| Compound | Functional | Remark | hop frequency per pathway for crossing the descending step at 25 °C [s⁻¹] | hop frequency per pathway for crossing the descending step at 100 °C [s⁻¹] | hop frequency per pathway for crossing the descending step at 250 °C [s⁻¹] | hop frequency per pathway for crossing the descending step at 400 °C [s⁻¹] |
|---|---|---|---|---|---|---|
| a single Mg adatom at a close-packed step of Rh(100) | transition-state theory on RPBE with PBEsol's prefactor | the same calculation in r2SCAN+rVV10 missed its lab check on barriers | 0.054 | 35 | 57000 | 3.5e+06 |